Calculated properties

| crystal | space group | case | theory | remark | isotropic ²⁹Si hyperfine coupling a [MHz] | axial ²⁹Si hyperfine coupling b (A∥ = a + 2b) [MHz] |
|---|---|---|---|---|---|---|
| 4H-silicon carbide | - | complex formed by O on the C site and O on the C site (O<sub>C</sub>–O<sub>C</sub>), 4H polytype, charge +1, spin 1/2, on the hexagonal site of C and the hexagonal site of C, about C1 symmetry, nucleus: Si with 3 C at 1.87 to 1.88 Å, with the most spin | HSE06 | this charge is never the stable one; the isotropic part lacks core polarization | -339 | -48.4 |
| diamond cubic silicon | Fd-3m | complex formed by an interstitial Cr atom and a substitutional Al impurity (Cr<sub>i</sub>–Al<sub>Si</sub>), charge +1, spin 2, about Cs symmetry, nucleus: Si with 3 Si at 2.35 to 2.37 Å, 1 Al at 2.55 Å and 1 Cr at 2.65 Å, 2.65 Å from the atom with the most spin, mean of 2 alike | HSE06 | the isotropic part lacks core polarization | 8.00 | 2.33 |
| zinc-blende SiGe | F-43m | interstitial F, an ordered alloy, charge 0, spin 1/2, about Cs symmetry, nucleus: Si with 4 Ge at 2.40 to 2.41 Å, 5.99 Å from the atom with the most spin, mean of 6 alike | r²SCAN on HSE06 geometries | this charge is never the stable one; the isotropic part lacks core polarization | -12.1 | -0.62 |
| quartz (silica) | P3<sub>2</sub>21 | Ag on the Si site (Ag<sub>Si</sub>), charge 0, spin 1/2, about C2 symmetry, nucleus: Si with 4 O at 1.61 to 1.65 Å, 1.65 Å from the atom with the most spin, mean of 2 alike | HSE06 | HSE06, which gave the structure, may spread the hole too far; the isotropic part lacks core polarization | 19.8 | -1.62 |
| β-silicon nitride | - | complex formed by a Si vacancy and C on the Si site (V<sub>Si</sub>–C<sub>Si</sub>), charge 0, spin 1, about C1 symmetry, nucleus: Si with 4 N at 1.70 to 1.84 Å, 3.02 Å from the atom with the most spin | PBEsol on HSE06 geometries | the ground state is unsure; the isotropic part lacks core polarization | 4.73 | -0.65 |
| sinoite (disilicon dinitride oxide) | - | complex formed by an interstitial H atom and a N antisite on the O site (H<sub>i</sub>–N<sub>O</sub>), charge +1, spin 1/2, about Cs symmetry, nucleus: Si with 4 N at 1.70 to 1.78 Å, 1.78 Å from the atom with the most spin, mean of 2 alike | PBEsol on HSE06 geometries | the isotropic part lacks core polarization | 18.5 | -0.13 |